First-principles data

cubic Co$_3$NiMn$_4$ (Im$\bar{3}$m, #229) | AM05 | electronic density of states near the Fermi level (within about 0.4 eV): 0.947 states/eV per atom | spin polarization near the Fermi level: 50.94 % | largest local magnetic moment (spin contribution): 2.915 μ_B
Nb3Te4 (P63/m) | TASK | electronic density of states near the Fermi level (within about 0.4 eV): 0.364 states/eV per atom